MoSi2-type Ti2Pd (I4/mmm), -2.25% [100] uniaxial strain, lateral dimensions fixed | HSE06 hybrid DFT (remark: without LO-TO splitting) | highest optical phonon frequency at Γ: 339 cm⁻¹
tetragonal Pb2Fe2OS2F2 (I4/mmm), (001)-plane biaxial strain: -1% | DFT (PBEsol) | magnetic moment per atom: 0.78 Bohr magnetons per atom
hexagonal SrPdSb (P-6m2), +2% [1-100] uniaxial strain | rev-vdW-DF2 | density of states within about 0.2 eV of the Fermi energy: 0.528 states/eV per atom | mean magnitude of the group velocity on the Fermi surface: 5.608 10⁵ m/s | E_strain: 2.633 meV/atom | uniaxial stress (tension positive): 1.501 GPa
tetragonal MoNi2Zn (P4/mmm) | vdW-DF-cx (remark: without LO-TO splitting) | highest optical phonon frequency at Γ: 285 cm⁻¹
BaAuSi2Ge (I4mm) | rev-vdW-DF2 | computed bandgap energy: 0.00 eV
rhombohedral Ba2CoSn (R3m) | DFT (PBEsol) (remark: without LO-TO splitting) | highest optical phonon frequency at Γ: 198 cm⁻¹
tetragonal BaMg4Ge2Si (P4/mmm) | r2SCAN meta-GGA | volume per atom: 23.3 Å^3/atom
orthorhombic HgP2 (Pna21) | r2SCAN meta-GGA | ε_s: 15.5
Cu2VTeS3 (Cm), +1.5% biaxial strain in the (001) plane | HISS+SOC | density of states within about 0.2 eV of the Fermi energy: 0.394 states/eV per atom
FrBaF3 (R3c) | PET-MAD-S 1.6 (machine-learned potential) | G_H: 8.82 GPa | Young's modulus E in the Hill approximation: 24.22 GPa | single-crystal elastic constant C11: 49.34 GPa | single-crystal elastic constant C12: 30.86 GPa | single-crystal elastic constant C13: 24.44 GPa | single-crystal elastic constant C33: 34.80 GPa
tetragonal BeHgS2 (P-4m2), -2.25% [001] uniaxial strain | r2SCAN meta-GGA | a-axis lattice constant: 3.746 Å | lattice parameter c: 5.552 Å | ρ: 5.835 g cm⁻³ | mean NN distance: 2.251 Å | shortest Hg–neighbor distance in the first coordination shell: 2.533 Å | longest Hg bond length in the first coordination shell: 2.533 Å
Sn5GeSi4C2 (Cm) | HSEsol | computed bandgap energy: 0.00 eV
rhombohedral KIrF6 (R-3m) | SevenNet-0 (machine-learned potential) | E_form: -1.91 eV atom⁻¹
tetragonal ordered CdS0.2Se0.8 (I-4m2) | r2SCAN meta-GGA | volume per atom: 28.1 Å^3/atom
ZnCd4SSeTe3 (Cm), on the lattice of Mg4ZnSSeTe3 | r2SCAN meta-GGA (remark: without LO-TO splitting) | highest optical phonon frequency at Γ: 278 cm⁻¹
Zn4SeTe3 (R-3m) | OFR2 (remark: doubtful: it includes the strain energy of another functional's geometry) | E_form: -0.26 eV atom⁻¹
rhombohedral NaAg2GaCl6 (R3) | r2SCAN+SOC | volume per atom: 22.8 Å^3/atom
BAl4PSb4 (R3m) | r2SCAN+SOC | volume per atom: 25.3 Å^3/atom
HgZn4S4Se (Imm2) | DFT (PBEsol) | electron effective mass m*: 0.12 m_e
orthorhombic Al3Ni2 (Immm), (100)-plane biaxial strain: -1% | PET-MAD-S 1.6 (machine-learned potential) | E_strain: 1.765 meV/atom | direction-averaged in-plane stress σ_ip (positive for tension): -2.275 GPa
orthorhombic Al4P2AsSb (Amm2) | HSE12 | computed minimum direct band gap: 1.476 eV
orthorhombic YSO (Cmce), constrained to the LaSO lattice | HISS | computed minimum direct band gap: 3.260 eV
rhombohedral Hf3ON (R3m) | DFT (PBEsol) | single-crystal elastic constant C33: 335.3 GPa | single-crystal elastic constant C44: 116.1 GPa | orientationally averaged unscreened plasma frequency: 4.918 eV | basal-plane Drude plasma energy ħω_p: 3.995 eV | free-carrier plasma energy in the c direction: 6.376 eV | ρ_0λ averaged over transport directions: 12.74 10⁻¹⁶ Ω m²
rhombohedral Ba3La2Y2O9 (R3) | MACE-MPA-0 (machine-learned potential) | G_H: 37.97 GPa | Young's modulus E in the Hill approximation: 100.2 GPa | single-crystal elastic constant C11: 153.2 GPa | single-crystal elastic constant C12: 75.89 GPa | single-crystal elastic constant C13: 49.58 GPa | single-crystal elastic constant C33: 175.9 GPa